First-principles data

With rev-vdW-DF2, we obtain for the band of the Hf-S stretch of SH bonded to Hf (mixed with the torsion of SH bonded to Hf; one mode per cell) at the reacting site after the step O-HfBr3* + H2S → O-HfBr2(SH)* + HBr (earlier: HfBr4 binds at O-H and loses Br as HBr) on α-cristobalite SiO2(101) surface with 4.9 single silanol groups per nm² (simulation cell of 1.6 nm²) (remark: such values missed their lab check in r2SCAN+rVV10; the product may have lower forms; less sure, as it couples to atoms that were held) a ν̃_harm of 329 cm⁻¹.

Calculations on an O vacancy with added 2 H near the interface of amorphous La2O3 on amorphous SiO2 (1.8 Å into the amorphous La2O3 from interface 1) with TASK (remark: one site in one model; includes a wider rearrangement of the stack; the same calculation in HSE06 missed its lab check) yield a thermodynamic transition level ε(+2/0) relative to the valence band maximum of amorphous La2O3 of 2.82 eV.

With RPBE on rescaled r2SCAN geometries, we obtain for diffusion of interstitial Br in TiAl3 (I4/mmm, #139) (at the energy minimum Br displaces one Al atom and sits on its lattice site) (remark: not checked against measurements) an E_m (3D diffusion, without ZPE) of 1.20 eV and an activation energy for three-dimensional migration including r2SCAN zero-point energy of 1.20 eV.

Calculations on a Ga atom (bonded to 5 O; 3.82 Å from the defect) at an O vacancy holding one H (charge +1; as H on metal; the missing O was bonded to 3 Ga; nearest metals Ga at 1.9 Å, Ga at 2.1 Å, Ga at 2.4 Å, Ga at 3.4 Å and Ga at 3.6 Å) in a-In-Ga-O (cation ratio In:Ga = 1:5) with LAK on r2SCAN geometries (remark: such values missed their lab check; a learned potential made the glass; includes a lasting rearrangement of the glass) yield a ⁷¹Ga quadrupole coupling C_Q (eQV_zz/h) of 11.7 MHz.

With HSE06, we obtain for the N-vacancy pair (NC–VSi) in zinc-blende SiC (minimum-energy configuration at every charge state) (remark: the spin is unsure; not checked against measurements) a relaxation volume in charge state +1 with the Fermi level at the valence band maximum of 0.7 Å^3, a defect relaxation volume in charge state +1 at E_F = E_CBM of 0.3 Å^3, a (dE_f/dε_∥)_min over orientations, (001) biaxial strain, tension positive, q = +1, E_F = E_VBM of -18 meV/%, a maximum dE_f/dε over defect orientations for biaxial tensile strain in the (001) plane, q = +1, E_F at the VBM of -6 meV/%, a lowest slope of formation energy vs. tensile strain among defect orientations, uniaxial stress along [110], charge +1, Fermi level at the valence band maximum of -47 meV/% and a maximum strain derivative of the defect formation energy over orientations, uniaxial tension along [110], charge state +1, Fermi level at the VBM of 28 meV/%.

With HSE06, we obtain for an N dangling bond (backed by two Si) with S in place of the N near the interface of SiO2 on Si3N4 (4.4 Å into the amorphous Si3N4 from interface 1) (remark: one site in one model; a metastable level; the glass itself may hold the carrier; this method missed its lab check) a thermodynamic transition level ε(+2/+1) relative to the valence band maximum of amorphous Si3N4 of 0.24 eV and a thermodynamic transition level ε(+1/0) relative to the valence band maximum of amorphous Si3N4 of 0.22 eV.

Calculations on a Zn atom (bonded to 4 O; 3.27 Å from the defect) at an O vacancy (charge 0; the missing O was bonded to 1 In and 2 Ga; nearest metals Ga at 1.5 Å, Ga at 1.6 Å, In at 2.3 Å, Zn at 2.9 Å and Zn at 2.9 Å) in amorphous In-Ga-Zn oxide (In:Ga:Zn = 1:2:1) with r²SCAN (remark: not checked against measurements; a learned potential made the glass; with the core hole its sign may differ) yield an initial-state ΔBE(Zn 1s) vs. the Zn mean in the defect-free film of 0.20 eV and a defect-induced initial-state shift in the Zn 1s binding energy of the same atom of -0.02 eV.

With LAK ΔSCF on r2SCAN geometries, we obtain for an In atom (with a share of the trapped electrons; neighbours O at 2.11, 2.15, 2.15 and 2.17 Å; nearest metal In at 2.99 Å; 1.99 Å from the defect) at an O vacancy holding one H (charge -1; as H on metal; the missing O was bonded to 4 In; nearest metals In at 2.0 Å, In at 2.0 Å, In at 2.5 Å, In at 2.5 Å and Zn at 3.4 Å) in amorphous mixed oxide of indium, gallium and zinc in the atomic proportions 10:1:1 (remark: not checked against measurements; a learned potential made the glass; it may ionize in a larger cell; metals trap two of the electrons, and in HSE06 such forms are almost never as stable as charge +1; without the cell's charged background, about 0.2 eV higher per unit of positive charge) an indium 3d core-level binding energy minus its mean value in the film without defects of -0.66 eV.